{"compound": "triclinic CoSb2S2O4F12", "space_group": "P-1, triclinic", "method": "HSE06 hybrid DFT", "computed band gap E_g [eV]": 4.4}